DFT results

triclinic RbWOCl5 (P1) by HSE → calculated electronic band gap 2.40 eV